First-principles data

Calculations on the α-Al$_{2}$O$_{3}$(0001)-supported Ru_4 cluster (bare support) (adsorption only, no surface reaction) with PBEsol (remark: the same calculation in r2SCAN+rVV10 missed its lab check; the flat form isn't level) yield an energy of the heaped or upright form less the flat-lying form of 1.15 eV.
Calculations on an O atom (neighbours Ga at 1.85 Å (which has 4 O), Ga at 1.87 Å (4 O), In at 2.25 Å (3 O); 2.93 Å from the defect) at an O vacancy holding one H (charge 0; as H on metal; the missing O was bonded to 2 In and 1 Zn; nearest metals In at 1.8 Å, In at 2.0 Å, In at 2.6 Å, Ga at 3.2 Å and Ga at 3.3 Å) in a-InGaZnO$_{4}$ cooled at a rate of 270 × 10¹² K/s with HSE06 on r²SCAN geometries (remark: a learned potential made the glass; this form is never the stable one in HSE06) yield a net s spin on the atom (in its PAW sphere) of 0.008 electrons and a net p spin on the atom (in its PAW sphere) of 0.053 electrons.
Calculations on BaPtSn$_{3}$ intermetallic (#107) (r2SCAN-relaxed structure) with PBEsol yield a mean Fermi velocity of 7.54 ×10⁵ m/s.
With HSE06-D3(BJ)//r²SCAN+rVV10 with a ωB97M-V cluster correction, we obtain for the reaction H(g) + SiH2Cl* → SiH2* + HCl(g) (abstraction by a radical) at a surface C atom on otherwise H-covered 4H-SiC(000-1) (a neighbouring C bears H, 0.98 nm² cell) (remark: not checked against measurements) an adsorption energy before reaction (negative if bound) of -0.01 eV, a reaction energy (from the separated reactants to the separated products) of 0.36 eV, a reaction energy (from the separated reactants to the adsorbed products, before desorption) of 0.20 eV and a desorption energy of the gaseous product of 0.16 eV.
With optB88-vdW//r²SCAN+rVV10, we obtain for the reaction C2F3O2* + H* → CF3COOH at a full inhibitor layer of CF3COOH (bound by CF3COOH + OH* → C2O2F3* + H2O; 4.2 per nm²) on a-HfO$_{2}$ with an OH site density of 6.7 sites/nm² (supercell area of 1.19 nm²) (remark: r2SCAN+rVV10 missed its lab check on layers' densities and losses; one patch of a glass that a learned potential made) an activation barrier of 1.49 eV and a reaction energy (to the separated products) of 1.63 eV.
Calculations on the gas-phase ion-pair formation e⁻ + SnH2Me → SnH2⁺ (as loosely held pieces) + CH3⁻ + e⁻ with PBE0-D3(BJ)//ωB97X-D3(BJ) (remark: not checked against measurements) yield a thermochemical threshold energy at 0 K of 9.59 eV.
With ωB97M-V//ωB97X-D3(BJ), we obtain for the gas-phase electron-impact dissociative ionization CaF + e⁻ → F⁺ + Ca + 2e⁻ (remark: not checked against measurements) a thermochemical threshold energy at 0 K of 22.78 eV.
With r2SCAN, we obtain for an O atom (bonded to 3 Ga; 2.54 Å from the defect) at an O vacancy holding one H (charge -1; as H on metal; the missing O was bonded to 3 Ga; nearest metals Ga at 1.3 Å, Ga at 1.8 Å, Ga at 2.5 Å, Ga at 3.0 Å and Ga at 3.1 Å) in amorphous Ga2O3 (remark: such values missed their lab check; a learned potential made the glass; metals trap two of the electrons, and in HSE06 such forms are almost never as stable as charge +1) a quadrupole coupling C_Q of ¹⁷O of 6.56 MHz and a field-gradient asymmetry η of 0.58.
Calculations on the gas-phase ion-pair formation e⁻ + PCl2(OEt) → PCl2⁻ + OEt⁺ (rearranged) + e⁻ with CCSD(T)//ωB97X-D3(BJ) (remark: not checked against measurements) yield a thermochemical threshold energy at 0 K of 8.49 eV.
With transition-state theory on rev-vdW-DF2//r²SCAN+rVV10, we obtain for the reaction [C4H10O3P]H* + Ru(EtCp)2 → [C4H10O3P]Ru(EtCp)* + EtCpH (Ru(EtCp)2 = bis(ethylcyclopentadienyl)ruthenium) at a full inhibitor layer of butylphosphonic acid (bound by BuPO3H2 → PC4H10O3* + ½ H2; 5.7 per nm²) on clean ruthenium (0001) surface (1.57 nm² supercell, gas pressure 10 Pa) (remark: not checked against measurements; from a constrained structure, not a true saddle; the final products' energy is unknown; the reference layer relaxed to a lower form; with estimated vibrations) a log10 of the net rate per site in s⁻¹, ignoring competing reactions (150 °C) of -82.4, a log10 of the net rate per site in s⁻¹, ignoring competing reactions (250 °C) of -66.9 and a log10 of the net rate per site in s⁻¹, ignoring competing reactions (350 °C) of -56.4.
With scalar-relativistic Hartree-Fock, we obtain for a neutral Al atom interacting with a neutral Nb atom in vacuum (lowest-energy electronic solution found, head-on encounter, energy as E$_{CM}$) (remark: not checked against measurements) a distance of closest approach (at 1 eV) of 2.079 Å, a distance of closest approach (at 3 eV) of 1.902 Å, a distance of closest approach (at 10 eV) of 1.619 Å, a distance of closest approach (at 30 eV) of 1.318 Å, a distance of closest approach (at 100 eV) of 1.021 Å and a distance of closest approach (at 300 eV) of 0.743 Å.
Calculations on a neutral He atom interacting with a neutral Ar atom in vacuum (lowest-energy electronic solution found, head-on encounter, energy as E$_{CM}$) with scalar-relativistic MP2 (remark: the same calculation in r2SCAN missed its lab check on noble gases' repulsion below 80 eV) yield a distance of closest approach (at 1 eV) of 1.872 Å, a distance of closest approach (at 3 eV) of 1.576 Å, a distance of closest approach (at 10 eV) of 1.226 Å, a distance of closest approach (at 30 eV) of 0.864 Å, a distance of closest approach (at 100 eV) of 0.548 Å and a distance of closest approach (at 300 eV) of 0.359 Å.